[r²SCAN] Mg2Zn2In (space group Cmmm, orthorhombic): spectral reflectance R(λ) at 450 nm = 82 %, spectral reflectance R(λ) at 550 nm = 80 %, spectral reflectance R(λ) at 633 nm = 77 %, spectral reflectance R(λ) at 650 nm = 77 %
[HSE] Ba2GaTaO6 (space group Fm-3m, cubic): computed smallest direct band-gap energy E_g,dir = 5.52 eV, computed electronic band gap E_g with SOC included = 5.43 eV, computed direct band gap with SOC = 5.43 eV
[HSE] CsCu2PuCl8 (space group P-3m1, trigonal): computed smallest direct band-gap energy E_g,dir = 0.59 eV
[r²SCAN] ScMgHf (space group P4/nmm, tetragonal): formation energy = -0.01 eV atom⁻¹